Computed values

[rev-vdW-DF2] MnBi2Te4 (R-3m), +1.5% biaxial strain in the (0001) plane: total magnetic moment per atom = 0.71 Bohr magnetons per atom
[MS2] RuMn3O8 (Pm), -0.8% uniaxial strain along [100] (remark: not the ground state): total magnetic moment per atom = 0.75 Bohr magnetons per atom